Computed values

Be2PI in R3m, sheet, 2 layers; LDA (remark: doubtful); EA: 4.14 eV
WMoS4, sheet, under +2% of biaxial strain in its plane; PBEsol+U; EA: 4.45 eV
ordered Sn0.5Si0.5O2(110) slab in C2221, orthorhombic, 5.3 Å film; revPBE+D3(BJ); EA: 5.84 eV
Bi2Sb2Se3Te3, two-dimensional (2D) nanosheet; PBE; EA: 4.70 eV
R8 Si in R-3, (10-11) surface, 19.8 Å film, hydrogen-capped; LDA; EA: 4.09 eV
zinc-blende gallium arsenide(110) slab, 22.0 Å film; PBE+D3(BJ); EA: 4.12 eV; vs expt.: electron affinity = 4.07 eV (single crystal, (110) face, photoelectric threshold minus gap)
InGaAlAs3(100) slab in Imm2, orthorhombic, 8.2 Å film; HSEsol; EA: 3.89 eV
NaNbO3 in R3c, (11-20) surface, 11.0 Å film; PBEsol; EA: 3.99 eV
ordered MoS0.5Se1.5 in Cm, monoclinic, two-dimensional (2D) nanosheet, 2 layers; HSE06@PBE (remark: doubtful); EA: 3.38 eV
CuGaBr4 in P2/m, monoclinic, two-dimensional (2D) nanosheet, 2 layers; LDA; EA: 5.19 eV
Zn2GeS4(101) slab in I-42m, tetragonal, 9.3 Å film; PBE; EA: 3.61 eV
PbSb2Te4 in R-3m, sheet, 1 layer; r2SCAN+rVV10; EA: 4.24 eV